Calculated properties

Q: What does r²SCAN molecular dynamics give for one impact of a neutral 35 eV Ar atom on rearranged form of amorphous Si3N4 with F and NH (incident along the normal, aimed at a point 0.1 Å from the highest Si atom, on a line that passes 0.69 Å from F 0.6 Å above the top and 0.10 Å from Si 0.8 Å below the top, slab at 0 K) (remark: not checked against measurements; the total energy wasn't well conserved; one trajectory, not a mean; a learned potential made the glass)?
A: The reflected Ar kinetic energy is 3.49 eV and the ratio of outgoing to incoming kinetic energy for scattered argon is 10.0 %.

Task: estimate the ωB97M-V/C-PCM//B3LYP-D4 result for Si–O scission (cluster: Si(CH3)(OH)2-OSiH3, model for: low-k SiCOH, etchant: aq. F⁻) (4 further explicit waters, etchant at 1 mol/L, associative path) (remark: this method missed its lab check).
Answer: Gibbs energy of activation at 25 °C taken as the largest increase from the reactants or any preceding minimum 57.8 kJ/mol and log10 k (Eyring, per bond, k in s⁻¹, 25 °C, 1 M etchant) 2.7

Task: estimate the r²SCAN ΔSCF on r²SCAN+rVV10 geometries result for a C atom (in C4H10N; bonded to 2 H, N and C; one of 2 alike) of reacted Ta(NtBu)(NEt2)3 (split into C12H29N3Ta (on O and Zr) and C4H10N (on Zr)) on bare monoclinic ZrO2(-111) (coverage 0.56 per nm²) (remark: not checked against measurements; other products may be lower).
Answer: core-level C 1s binding-energy shift (relative to C bonded to 2 H, N and C in gaseous Ta(NtBu)(NEt2)3, a mean over 6 such atoms) -0.66 eV, initial-state part of the C 1s shift (relative to C bonded to 2 H, N and C in gaseous Ta(NtBu)(NEt2)3, a mean over 6 such atoms) 0.54 eV and final-state (screening) part of the C 1s shift (relative to C bonded to 2 H, N and C in gaseous Ta(NtBu)(NEt2)3, a mean over 6 such atoms) -1.20 eV

Task: estimate the ωB97M-V/C-PCM//B3LYP-D4 result for the aqueous cleavage of the Si-Si bond of SiF3-Si(SiH3)(GeH3)2 (a cluster model of SiGe) by OH⁻ (3 further explicit waters, etchant at 1 mol/L, associative path) (remark: this method missed its lab check; the change with temperature is unreliable).
Answer: log10 k (Eyring, per bond, k in s⁻¹, 80 °C, 1 M etchant) 4.7

Q: What does CCSD(T)//ωB97X-D3(BJ) give for the gas-phase dissociative ionization e⁻ + CrCp(NH2) → CrCp + NH2⁺ + 2 e⁻ (remark: not checked against measurements)?
A: The 0 K thermochemical limit for the reaction is 15.08 eV.

Q: What does r²SCAN+rVV10 give for the band of the O-H stretch of weakly hydrogen-bonded OH bonded to Si (the lower in wavenumber of 2 such; 2 modes per cell) at the reacting site before the step Ru(chd)(CO)3 → Ru(chd)(CO)2* + CO (chd = 1,3-cyclohexadiene) on Q³ α-cristobalite SiO2(101) surface (4.9 SiOH nm⁻²) (1.6 nm² cell) (remark: such values missed their lab check in r2SCAN+rVV10)?
A: The harmonic band position averaged over modes with intensities as weights is 3697 1/cm and the ν̃_harm with H replaced by ²H is 2693 1/cm.

Task: estimate the DD-r²SCAN result for a defect pair of a Zn atom occupying a Ga lattice site and an As vacancy in zinc blende GaAs (net spin 1 μB at charge +1 and 0 μB at charge 0, in a metastable form at charge 0) (remark: one charge is never the lowest (negative U); such values missed their lab check).
Answer: ΔE_rel at q = 0, initial geometry q = +1 0.71 eV

Q: What does DD-PBE0 on HSE06 geometries give for a defect pair of a N atom occupying an O lattice site and a Zn atom occupying a Sn lattice site in rutile SnO2 (charge -2, spin 1/2, about C2v symmetry, nucleus: Sn with 5 O at 2.07 to 2.10 Å and 1 N at 2.08 Å, 2.08 Å from the atom with the most spin, mean of 2 alike) (remark: the isotropic part lacks core polarization)?
A: The a_iso(¹¹⁹Sn) is 515 MHz and the anisotropic part (A∥ − a)/2 of the ¹¹⁹Sn hyperfine interaction is 10.6 MHz.

Task: estimate the rev-vdW-DF2 result for the band of the O-H stretch of weakly hydrogen-bonded OH bonded to Ga and In (one mode per cell) at the reacting site after the step O-SiH2(NEt2)* + H2O → O-SiH2(OH)* + HNEt2 (earlier: SiH2(NEt2)2 binds at O-H and loses NEt2 as HNEt2) on amorphous InGaZnO4 with a surface OH density of 6.9 nm⁻² (1.2 nm² cell) (remark: such values missed their lab check in r2SCAN+rVV10; one small patch, and a learned potential made the glass; the product may have lower forms).
Answer: harm. freq. 3555 1/cm

Task: estimate the HISS result for a Bi atom occupying a B lattice site in zinc blende BAs (net spin 1 μB at charge +1 and 0 μB at charge 0).
Answer: configuration coordinate displacement ΔQ for the +1/0 transition 5.63 amu^½ Å and largest shift in atomic position between the relaxed +1 and 0 charge states 0.42 Å

Task: estimate the binary-encounter-Bethe (BEB) theory on G0W0 levels//ωB97X-D3(BJ) result for gaseous TaI5 (name: tantalum pentaiodide) (remark: not checked against measurements).
Answer: total ionisation cross section σ_ion for 70 eV electrons 32.7 Å², total ionisation cross section σ_ion for 100 eV electrons 29.7 Å², total ionisation cross section σ_ion for 200 eV electrons 21.4 Å², total ionisation cross section σ_ion for 500 eV electrons 11.7 Å² and total ionisation cross section σ_ion for 1000 eV electrons 6.87 Å²

Q: What does r²SCAN give for a Ga atom (with a share of the trapped electrons; neighbours O at 1.88, 1.89, 2.12 and 2.14 Å; nearest metal In at 2.71 Å; 1.95 Å from the defect) at an O vacancy (charge 0; the missing O was bonded to 2 In and 2 Ga; nearest metals In at 1.9 Å, Ga at 1.9 Å, Ga at 2.4 Å, In at 2.4 Å and In at 3.6 Å) in amorphous In-Ga-Zn oxide (In:Ga:Zn = 2:3:1) (remark: a learned potential made the glass)?
A: The increase in s-electron count within the atomic sphere relative to the same atom without the defect is 0.08.

Task: estimate the HSE06 result for C on O's site next to Ta on Hf's site in monoclinic HfO2 (P21/c) (charge +2, spin 1/2, on the O site with 3 Hf at a mean 2.08 Å, about C1 symmetry, nucleus: C with 1 O at 1.44 Å, 1 Ta at 2.05 Å and 1 Hf at 2.28 Å, part of the defect and with the most spin).
Answer: principal ¹³C hyperfine coupling constant of smallest magnitude 18.0 MHz, A(¹³C) principal value (second largest in magnitude) 25.9 MHz, principal ¹³C hyperfine coupling constant of largest magnitude 209 MHz and core contribution to A_iso(¹³C) -71.7 MHz

Q: What does RPBE on r²SCAN geometries give for migration of the Au interstitial in Ta2C (P-3m1, trigonal) (remark: not checked against measurements)?
A: The migration barrier within the (001) plane is 3.41 eV, the upper bound on the barrier to 3D long-range migration, Em is 4.49 eV and the formation energy of the highest transition state for Au migration, referenced to bulk Au is 10.15 eV.

Q: What does r²SCAN give for a Zn atom (bonded to 4 O; 3.83 Å from the defect) at interstitial H (charge +1; as a hydroxyl; nearest metals Zn at 2.5 Å, Zn at 2.5 Å, Ga at 2.7 Å, Zn at 2.9 Å and Zn at 3.3 Å) in amorphous Ga-Zn oxide (Ga:Zn = 1:5) (remark: not checked against measurements; a learned potential made the glass; without the cell's charged background, about 0.2 eV higher per unit of positive charge; with the core hole its sign may differ)?
A: The initial-state Zn 1s core-level binding energy shift relative to the Zn average in the defect-free film is 0.48 eV and the Zn 1s binding energy shift in the initial-state approximation, relative to the same atom without the defect is 0.00 eV.

Q: What does rev-vdW-DF2 give for atomic I adsorbed on Si-terminated PtSi(011) (axes b < a < c) precovered with 6.3 I per nm² (1.58 nm² cell) (remark: this method missed its lab check on clean surfaces; the surface itself rearranges)?
A: The binding energy to the surface (negative if bound) is -1.42 eV and the adsorption energy relative to that on the clean surface (positive = destabilized) is 1.31 eV.

Q: What does ωB97M-V//ωB97X-D3(BJ) give for the complex of Ga(C2H5)3 with atomic oxygen that precedes the gas-phase abstraction yielding Ga(C2H4)(C2H5)2 and OH (triplet) (remark: not checked against measurements)?
A: The relative enthalpy ΔH at 298 K (isolated reactants taken as zero) is -146.3 kJ/mol.

Task: estimate the HSE06-D3(BJ)//r²SCAN+rVV10 result for the etch step *AlCl2 + Cl2(g) → *AlCl2-Cl + Cl (on 1 Al and 1 N), where Cl is shared with Al (Cl2 splitting its Cl-Cl bond; once the site has reacted with 2 Cl2) on (10-10)-oriented AlN with a clean surface (0.93 nm² cell) (remark: not checked against measurements; a barrierless path may exist; a higher saddle may lie on the way; a lower path may exist; the saddle covers only a later part of the step).
Answer: activation energy from the initial state 0.15 eV and ETS − E_separated reactants -3.23 eV

Q: What does r²SCAN+rVV10 give for polar Pca2₁ HfO2 with anion-site N at 3.12% and charge-compensating O vacancies at 1.56% of the O sites ((111) film at 0% biaxial strain, Hf32O61N2 cell, uniform polarization reversal through the tetragonal structure) (remark: not checked against measurements)?
A: The ferroelectric switching energy barrier is 70.9 meV per formula unit, the energy of the switched state relative to the initial state, with the dopant sites unchanged is 15.0 meV per formula unit, the half of the polarisation reversal 2P_s along the c-axis is 50.0 μC/cm2 and the spontaneous polarization in the film thickness direction is 29.1 μC/cm2.

Task: estimate the ωB97M-V//r²SCAN+rVV10 result for the reaction Hf* + 4 F* + 4 HNMe2(g) → Hf vacancy + Hf(NMe2)4(g) + 4 HF(g) at a top Hf atom (originally bonded to 6 F; already out on the surface, 6.3 Å from its lattice site) on fluorinated monoclinic HfO2(-111), with 18.3 F per nm² (in a rebuilt form of the surface, 1.31 nm² cell) (remark: r2SCAN+rVV10 missed its lab check on which materials etch; the surface has many rebuilt forms, and lower ones may exist; the surface is metastable, as it has a lower form).
Answer: overall reaction energy per removed atom 7.31 eV

Task: estimate the HSE06 ΔSCF on r²SCAN geometries result for an O atom (neighbours In at 2.08 Å (which has 5 O), In at 2.09 Å (5 O), In at 2.19 Å (5 O), In at 2.39 Å (6 O)) in a-InGaZnO (In:Ga:Zn = 10:1:1) (defect-free, quenched sample 5) (remark: not checked against measurements; a learned potential made the glass).
Answer: O 1s core-level shift (CLS) from the mean O binding energy in the pristine film 0.67 eV

Task: estimate the HSE06-D3(BJ)//r²SCAN+rVV10 result for the reaction O-Zr(NEtMe)3* + H2O → O-Zr(NEtMe)2(OH)* + HNEtMe (co-reactant's ligand exchange; following O-H* + Zr(NEtMe)4 → O-Zr(NEtMe)3* + HNEtMe; the grafted Zr is bonded to one O and two OH of the surface) on hydroxylated α-Al2O3(0001) with 15.3 bridging OH per nm² (1.37 nm² cell) (remark: r2SCAN+rVV10 missed its lab check on barriers; a lower path may exist; the saddle covers only part of the step).
Answer: Ea (from the adsorbed state) 0.55 eV, barrier height measured from the separated reactants -0.06 eV and E(TS) − E(adsorbed products) 0.55 eV

Task: estimate the r²SCAN ΔSCF result for a Ga atom (neighbours O at 1.85, 1.87 and 1.91 Å; H at 1.58 Å; nearest metal Zn at 2.96 Å; 1.58 Å from the defect) at an O vacancy holding two H (charge +2; as one H on metal and a hydroxyl; the missing O was bonded to 1 Ga and 3 Zn; nearest metals Ga at 1.7 Å, Zn at 2.3 Å, Zn at 2.8 Å, Zn at 3.0 Å and Zn at 3.4 Å) in amorphous Ga-Zn-O with Ga:Zn = 1:2 (remark: not checked against measurements; a learned potential made the glass; without the cell's charged background, about 0.2 eV higher per unit of positive charge).
Answer: Ga 2p core-level shift (CLS) from the mean Ga binding energy in the pristine film -0.02 eV

Q: What does HSE06 ΔSCF on r²SCAN+rVV10 geometries give for an N atom (bonded to 2 C, and to Si of the surface) of intact adsorbed pyridine on fluorine-terminated silicon (111) with one fluorine atom on each outermost silicon atom (coverage 0.87 per nm²) (remark: an idealized termination)?
A: The N 1s core-level binding energy (CLBE, from the surface's pre-adsorption vacuum level, aligned to one measured peak) is 407.12 eV.